DFT results

| formula | system | theory | remark | d_min(Si_ads-W_surf) [Å] |
|---|---|---|---|---|
| W(110) with adsorbed SiCl2 and no other surface species or termination layer | molecularly adsorbed at 0.88 per nm² | rev-vdW-DF2 | at best metastable, as a reacted form is lower in r2SCAN+rVV10 | 2.43 |